- cubic CaS(100)/tetragonal AlInP$_{2}$(001) [zincblende (100)] interface: r2SCAN+rVV10 work per unit area to separate the interface into two free surfaces 0.887 J/m², closest atomic contact across the interface 2.92 Å, dipole-induced potential shift at the interface -1.19 eV
- B1 KI(100)/orthorhombic ScAlN$_{2}$(010) [wurtzite (10-10)] interface: r2SCAN+rVV10 work per unit area to separate the interface into two free surfaces 0.878 J/m², closest atomic contact across the interface 2.79 Å, dipole-induced potential shift at the interface -0.366 eV
- cubic NaF(100)/spinel Ag$_{2}$MoO$_{4}$(110) interface: r2SCAN+rVV10 work per unit area to separate the interface into two free surfaces 0.437 J/m², closest atomic contact across the interface 2.34 Å, dipole-induced potential shift at the interface -0.733 eV
- cubic NaCl(100)/zinc-blende BeTe(110) interface, lattice match 2: r2SCAN+rVV10 work per unit area to separate the interface into two free surfaces 0.256 J/m², closest atomic contact across the interface 2.16 Å, dipole-induced potential shift at the interface -1.74 eV